Simulation summary

compound	space group	case	theory	result
potassium magnesium bismuth iodide (KMgBiI6)	#149	pressure: 3 GPa	SCAN0	calculated direct gap Eg,dir 4.260 eV
C6H4F8N2O6	#2	pressure: 2 GPa	r²SCAN+rVV10	calculated direct gap Eg,dir 4.712 eV
Sn4CSi3	Amm2	-0.5% biaxial strain in the (001) plane	PET-MAD-S 1.6 (machine-learned potential)	volume per atom 24 Å³ per atom
Y2ZrO3	P-3m1	-	MACE-MPA-0 (machine-learned potential)	lowest ω_opt(Γ) (< 0 if imaginary) 56.66 cm^-1
MgB2GeO6	#148	-	TM	volume per atom 9 Å³ per atom
magnesium mercury zinc telluride (MgHg2ZnTe4)	#115	uniaxial ε_[001] = +1%, ε⊥ = 0	DFT-HSE06	calculated Eg 1.1 eV
Ge4SiC5	#8	uniaxial ε_[010] = +1.5%, ε⊥ = 0	GFN1-xTB (tight binding)	N(E) within ~0.2 eV of EF 0.115 states/eV per atom
Li2TlAsS4	I-42m	-	DFT-PBEsol	calculated direct gap Eg,dir 1.350 eV